crystal	symmetry	system	functional	remark	result
TcMo₂Ba₄O₁₂	R-3m	-	r2SCAN+U	-	spin-spiral energy gain over the lowest collinear state 5.2 meV per magnetic atom; twist rate of the spin spiral 205 ° per nm; spin-spiral wavelength λ 18 angstrom; deviation from collinearity of the nearest mutually rotated spins in the spin spiral 62 degrees
CrAlPtSe₄	P2/m	-	r2SCAN+rVV10	-	E_form -0.73 eV atom⁻¹
V2Mn3Ge	P63/mmc	-	DFT-r2SCAN	-	atomic volume 13.8 A^3/atom
FeMnF₆	C2/c	-	r2SCAN+U	-	maximum local moment m_max 4.08 μ_B; μ_0M_s 0.00 T; energy advantage of parallel spin alignment over the best alternative arrangement -52 meV per magnetic atom
Ta₄H₃	I-43d	(532) slab	DFT-r2SCAN	-	surface energy per unit area 2.19 J/m²
AuMnTiP	P4/nmm	-	r2SCAN+rVV10	-	mass density 9.75 g/cm^3; formation energy ΔEcp relative to the most competing phases 139 meV atom⁻¹; atomisation energy per atom 4.65 eV atom⁻¹; density of states at the Fermi level 0.49 per eV per atom
ZrCaSi	P4/nmm	-	DFT-r2SCAN	the magnetic order is undecided	maximum local moment m_max 0.08 μ_B; μ_0M_s 0.04 T; abs(P(EF)) 19 %; energy advantage of parallel spin alignment over the best alternative arrangement 1 meV per magnetic atom
akimotoite (magnesium metasilicate)	-	-	G0W0 with the Bethe-Salpeter equation (from r2SCAN)	-	energy of the lowest-lying direct excitonic state at the G₀W₀+BSE level 9.24 eV; calculated exciton binding energy included in the optical gap 0.57 eV
Fe3CoAl4	P4/mmm	-	r2SCAN+DMFT at 600 K with a fixed double counting	-	magnetic-ion contribution to the states at the poorer edge of the DMFT gap (0 if there is no gap or a wide band sets it) 0.00 %
Nb₆Ta₂Ge	R-3	(10-10) slab	DFT-r2SCAN	-	workfunction 4.40 eV
Pd₅Te₄	I4/m	-	r2SCAN+rVV10	-	E_form -0.33 eV atom⁻¹
Mg2CdSeS2	Cmc21	-	r2SCAN+rVV10	-	mass density 3.45 g/cm^3; formation energy ΔEcp relative to the most competing phases 59 meV atom⁻¹; atomisation energy per atom 3.62 eV atom⁻¹
CrTa8Nb7S8	P4mm	double counting: fixed, bands: pbesol, kelvin: 600	PBEsol+DMFT at 600 K with a fixed double counting	-	magnetic-ion contribution to the states at the poorer edge of the DMFT gap (0 if there is no gap or a wide band sets it) 0.00 %
BeB₁₂N₂	R-3m	-	diffusion Monte Carlo on cohesion (with LDA's fixed nodes, against r2SCAN)	-	change in cohesive energy on going from DFT to diffusion QMC -0.16 eV atom⁻¹
CrMoSi₄	Cmmm	-	DFT-r2SCAN	-	magnetic moment 0.00 Bohr magnetons per atom
Ni₃NbP₃	Cm	ISPIN = 1	r2SCAN+rVV10	-	mass density 6.58 g/cm^3; atomisation energy per atom 5.14 eV atom⁻¹; density of states at the Fermi level 0.292 per eV per atom
BeCd₄O₅	Cmc2₁	-	DFT-r2SCAN	-	mass density 6.79 g/cm^3; formation energy ΔEcp relative to the most competing phases 84 meV atom⁻¹; atomisation energy per atom 3.75 eV atom⁻¹
AuZnF₃	P-1	-	DFT-r2SCAN	-	magnetic moment 0.00 Bohr magnetons per atom
Sc4MoN4	P4/nmm	-	DFT-r2SCAN	the magnetic order is undecided	magnetic moment 0.03 Bohr magnetons per atom
AlMn₃La₂Sr₂Si₄B₁₂	C2	-	DFT-r2SCAN	-	magnetic moment 0.00 Bohr magnetons per atom
Lu2In3P5	P3m1	-	r2SCAN+rVV10	-	calculated band-gap energy 0.00 eV
FeTi₃N	Pm-3m	-	DFT-PBEsol	-	atomic volume 13.1 A^3/atom
NiGa2Sb3	P3m1	-	r2SCAN+rVV10	-	E_form -0.16 eV atom⁻¹
RbTlBr4	I41/a	(213) surface	r2SCAN+rVV10	-	surface energy per unit area 0.20 J/m²